Within r2SCAN with semicore states, a Zn atom (bonded to 4 O at 1.89 to 2.03 Å) in amorphous Ga-Zn oxide (Ga:Zn = 1:2) (defect-free, quenched sample 4) (remark: such values missed their lab check; a learned potential made the glass) is found to have a ⁶⁷Zn quadrupolar coupling constant C_Q of -22.2 MHz.

A Zn atom (bonded to 4 O; 2.64 Å from the defect) at interstitial H (charge -1; as a hydroxyl; nearest metals Zn at 2.3 Å, Zn at 2.5 Å, Zn at 2.6 Å, Zn at 2.6 Å and Ga at 2.8 Å) in amorphous gallium zinc oxide with an atomic Ga:Zn ratio of 1:1 was studied in LAK on r2SCAN geometries (remark: such values missed their lab check; a learned potential made the glass; metals trap two of the electrons), where its ⁶⁷Zn quadrupolar coupling constant C_Q equals 31.1 MHz.

Within HSE06 on r2SCAN geometries, a Zn atom (bonded to 4 O; to 3 O without the defect; 2.45 Å from the defect) at interstitial H (charge -1; as a hydroxyl; nearest metals Zn at 2.3 Å, Zn at 2.4 Å, Zn at 2.5 Å, Ga at 2.5 Å and Zn at 2.7 Å) in amorphous gallium zinc oxide with an atomic Ga:Zn ratio of 1:5 (remark: such values missed their lab check; a learned potential made the glass; metals trap two of the electrons, and in HSE06 such forms are almost never as stable as charge +1; includes a lasting rearrangement of the glass) is found to have a ⁶⁷Zn quadrupolar coupling constant C_Q of 40.7 MHz.

Within LAK on r2SCAN geometries, a Zn atom (bonded to 3 O; to 4 O without the defect; 3.61 Å from the defect) at interstitial H (charge -1; as a hydroxyl; nearest metals Zn at 2.6 Å, In at 2.7 Å, Ga at 3.4 Å, Ga at 3.5 Å and Zn at 3.6 Å) in low-density amorphous InGaZnO₄ (5.24 g/cm³) (remark: such values missed their lab check; a learned potential made the glass; metals trap two of the electrons, and in HSE06 such forms are almost never as stable as charge +1; includes a lasting rearrangement of the glass) is found to have a ⁶⁷Zn quadrupolar coupling constant C_Q of 53.9 MHz.

Within r²SCAN, a Zn atom (bonded to 4 O; 3.79 Å from the defect) at an O vacancy (charge +2; the missing O was bonded to 1 In and 2 Zn; nearest metals In at 2.1 Å, Zn at 2.3 Å, Zn at 2.4 Å, Zn at 3.1 Å and Zn at 3.1 Å) in amorphous indium zinc oxide with an atomic In:Zn ratio of 1:5 (remark: such values missed their lab check; a learned potential made the glass) is found to have a ⁶⁷Zn quadrupolar coupling constant C_Q of 33.5 MHz and an EFG asymmetry parameter η of 0.12.

Within HSE06 on r2SCAN geometries, a Zn atom (bonded to 4 O; 3.37 Å from the defect) at an O vacancy holding one H (charge -1; as H on metal; the missing O was bonded to 3 In and 1 Zn; nearest metals Zn at 1.8 Å, In at 1.9 Å, Zn at 2.0 Å, In at 2.8 Å and In at 3.7 Å) in amorphous indium zinc oxide with an atomic In:Zn ratio of 1:3 (remark: such values missed their lab check; a learned potential made the glass; it may ionize in a larger cell; metals trap two of the electrons, and in HSE06 such forms are almost never as stable as charge +1; includes a lasting rearrangement of the glass) is found to have a ⁶⁷Zn quadrupolar coupling constant C_Q of -34.5 MHz.

Within HSE06 on r2SCAN geometries, a Zn atom (bonded to 4 O; 3.02 Å from the defect) at an O vacancy holding two H (charge 0; as two H on metals; the missing O was bonded to 2 Ga and 2 Zn; nearest metals Zn at 1.7 Å, Ga at 2.0 Å, Ga at 2.2 Å, Zn at 2.4 Å and Zn at 3.5 Å) in amorphous gallium zinc oxide with an atomic Ga:Zn ratio of 2:1 (remark: such values missed their lab check; a learned potential made the glass) is found to have a ⁶⁷Zn quadrupolar coupling constant C_Q of 32.1 MHz.

A Zn atom (bonded to 5 O; 3.63 Å from the defect) at interstitial H (charge -1; as H on metal; nearest metals Zn at 1.7 Å, Ga at 1.7 Å, Zn at 2.5 Å, Zn at 2.9 Å and Zn at 3.1 Å) in In-Ga-Zn oxide (amorphous, 1:3:6 metal atomic ratio) was studied in LAK on r2SCAN geometries (remark: such values missed their lab check; a learned potential made the glass; usually not the lowest form at this charge), where its ⁶⁷Zn quadrupolar coupling constant C_Q equals -21.7 MHz.

Within LAK on r2SCAN geometries, a Zn atom (bonded to 5 O; 3.56 Å from the defect) at interstitial H (charge -1; as H on metal; nearest metals Zn at 1.7 Å, Zn at 1.7 Å, Ga at 2.6 Å, Ga at 3.0 Å and Zn at 3.6 Å) in amorphous In-Ga-Zn oxide (In:Ga:Zn = 1:3:2) (remark: such values missed their lab check; a learned potential made the glass; usually not the lowest form at this charge) is found to have a ⁶⁷Zn quadrupolar coupling constant C_Q of -19.9 MHz.

A Zn atom (bonded to 5 O; 2.21 Å from the defect) at an O vacancy (charge +2; the missing O was bonded to 2 In and 2 Zn; nearest metals Zn at 2.2 Å, In at 2.5 Å, Zn at 2.6 Å, In at 2.7 Å and Zn at 3.6 Å) in In-Ga-Zn oxide (amorphous, 3:1:1 metal atomic ratio) was studied in LAK on r2SCAN geometries (remark: such values missed their lab check; a learned potential made the glass), where its ⁶⁷Zn quadrupolar coupling constant C_Q equals 33.9 MHz.

Within r²SCAN, a Zn atom (bonded to 4 O and 1 H; to 4 O without the defect; 1.71 Å from the defect) at an O vacancy with one H 3.0 Å away (charge -1; as H on metal; the missing O was bonded to 1 In and 2 Zn; the metals nearest to the vacant site are In at 1.5 Å, Zn at 1.7 Å, Zn at 2.6 Å, Ga at 3.1 Å and Zn at 3.1 Å) in amorphous In-Ga-Zn oxide (In:Ga:Zn = 1:1:4) (remark: such values missed their lab check; a learned potential made the glass; metals trap two of the electrons, and in HSE06 such forms are almost never as stable as charge +1; the sign means little, as η is near 1) is found to have a ⁶⁷Zn quadrupolar coupling constant C_Q of -11.4 MHz and an EFG asymmetry parameter η of 0.96.

Within r²SCAN, a Zn atom (bonded to 4 O; 2.86 Å from the defect) at an O vacancy (charge +2; the missing O was bonded to 4 Zn; nearest metals Zn at 1.9 Å, Zn at 2.2 Å, Zn at 2.4 Å, Zn at 2.7 Å and Zn at 2.9 Å) in In-Ga-Zn oxide (amorphous, 1:1:2 metal atomic ratio) (remark: such values missed their lab check; a learned potential made the glass) is found to have a ⁶⁷Zn quadrupolar coupling constant C_Q of 21.1 MHz and an EFG asymmetry parameter η of 0.87.

Within HSE06 on r2SCAN geometries, a Zn atom (bonded to 4 O; 3.69 Å from the defect) at an O vacancy with one H 2.6 Å away (charge -1; as H on metal; the missing O was bonded to 2 In and 2 Zn; the metals nearest to the vacant site are In at 1.6 Å, In at 1.9 Å, Zn at 2.6 Å, Zn at 2.7 Å and Zn at 2.9 Å) in amorphous In-Ga-Zn oxide (In:Ga:Zn = 5:1:6) (remark: such values missed their lab check; a learned potential made the glass; it may ionize in a larger cell; metals trap two of the electrons, and in HSE06 such forms are almost never as stable as charge +1; the sign means little, as η is near 1) is found to have a ⁶⁷Zn quadrupolar coupling constant C_Q of 16.1 MHz.

Within r²SCAN, a Zn atom (bonded to 4 O; 3.50 Å from the defect) at interstitial H (charge +1; as a hydroxyl; nearest metals Ga at 2.5 Å, In at 2.5 Å, Ga at 2.8 Å, Zn at 2.9 Å and In at 2.9 Å) in In-Ga-Zn oxide (amorphous, 2:1:3 metal atomic ratio) (remark: such values missed their lab check; a learned potential made the glass) is found to have a ⁶⁷Zn quadrupolar coupling constant C_Q of -19.0 MHz and an EFG asymmetry parameter η of 0.65.

Within HSE06 on r2SCAN geometries, a Zn atom (bonded to 5 O; to 4 O without the defect; 3.07 Å from the defect) at an O vacancy holding one H (charge +1; as H on metal; the missing O was bonded to 1 In and 3 Zn; nearest metals Zn at 1.7 Å, Zn at 2.0 Å, Zn at 2.3 Å, In at 2.8 Å and In at 3.1 Å) in amorphous In-Zn oxide (In:Zn = 1:2) (remark: such values missed their lab check; a learned potential made the glass; includes a lasting rearrangement of the glass) is found to have a ⁶⁷Zn quadrupolar coupling constant C_Q of 15.8 MHz.

Within r2SCAN with semicore states, a Zn atom (bonded to 4 O at 1.95 to 2.11 Å) in In-Ga-Zn oxide (amorphous, 1:2:1 metal atomic ratio) (undefected host, quenched structure no. 6) (remark: such values missed their lab check; a learned potential made the glass) is found to have a ⁶⁷Zn quadrupolar coupling constant C_Q of 26.7 MHz.